Simulation summary

r2SCAN run on LiSrPO4 in No. 169 finished: total magnetic moment per atom = 0.0 μB/atom
r2SCAN run on TiS2 in No. 164 finished: total magnetic moment per atom = 0.0 μB/atom
r²SCAN+U run on NaCu3F7 in No. 15 finished: total magnetic moment per atom = 0.0 μB/atom
r²SCAN+rVV10 run on AgPd2Se3 in No. 164 finished: total magnetic moment per atom = 0.0 μB/atom